Calculated properties

[r²SCAN+rVV10] Ta0.77La0.23O2.27 glass (remark: a learned potential made the glass): mean Born effective charge of lanthanum = 4.49 e, mean Born effective charge of oxygen = -2.45 e, mean Born effective charge of tantalum = 5.86 e
[a learned potential] silicon tantalum oxynitride glass (Ta/(Si+Ta) = 0.18, N/(N+O) = 0.22): ρ_mass = 3.434 g/cm3, number of atoms per unit volume = 70.234 atoms/nm³, average cation coordination number = 4.156
[r²SCAN with HSE06's shift] Ge0.28Si0.06Sb0.07Te0.59 glass (remark: a learned potential made the glass; this method failed a lab check: Tauc gap, between like materials): computed optical gap E_opt from Tauc extrapolation = 0.563 eV
[r²SCAN with HSE06's shift] amorphous Sb34Te36S30 (remark: a learned potential made the glass): optical constant n at 1550 nm = 3.909
[r²SCAN+rVV10] Sn0.1Sb0.14Te0.76 glass (remark: a learned potential made the glass): dens. = 5.91 g/cm3
[r²SCAN+rVV10] Hf–Si–O glass (16.7 at.% Hf, 16.7 at.% Si and 66.7 at.% O) (remark: a learned potential made the glass): harmonic heat capacity at 100 K = 0.151 J/g·K, harmonic heat capacity at 150 K = 0.225 J/g·K, harmonic heat capacity at 200 K = 0.285 J/g·K, harmonic heat capacity at 250 K = 0.334 J/g·K, harmonic heat capacity at 300 K = 0.372 J/g·K, harmonic heat capacity at 400 K = 0.427 J/g·K
[r²SCAN+rVV10] zirconium yttrium oxynitride glass (Y/(Zr+Y) = 0.36, N/(N+O) = 0.5) (remark: a learned potential made the glass): Cahill-Pohl lower limit to the thermal conductivity at 300 K = 0.97 W/m·K, Cahill-Pohl lower limit to the thermal conductivity at high T = 1.1 W/m·K, longitudinal sound velocity = 5.70 km/s, transverse elastic wave velocity = 3.00 km/s
[r²SCAN+rVV10] Hf0.82Ta0.18O2.09 glass (remark: a learned potential made the glass): mean Born effective charge of hafnium = 5.08 e, mean Born effective charge of oxygen = -2.50 e, mean Born effective charge of tantalum = 5.90 e